Calculated properties

| Formula | Space group | Case | Theory | Remark | Result |
|---|---|---|---|---|---|
| pristine RuAl (110) facet | - | F atom (in C4F3; bonded to C; F-C 1.31 Å; one of 2 alike) of reacted hexafluorobutadiene (split into 3 × F (on Al and Ru) and C4F3 (on Al and Ru)), areal coverage of 1.00 per square nanometer | RPBE ΔSCF on r2SCAN+rVV10 geometries | not checked against measurements; other products may be lower | ΔE_B(F 1s) + Φ(adsorbate-free surface), relative to gaseous C4F6 F bonded to C at 1.31 Å -2.53 eV |
| zinc-blende ZnSe | F-43m | interstitial H, charge +1, no free-carrier scattering, 1e20 defects/cm³ | HSE06 (partly with r2SCAN force constants) + T-matrix and Boltzmann transport | the same calculation in r2SCAN missed its lab check on dopants that give free carriers; the defect's scattering is probably a little low; rough, as an atom is too loosely held to be harmonic | phonon thermal conductivity at 300 K including only the defect's force-constant perturbation and not its mass 9.91 W m-1 K-1 |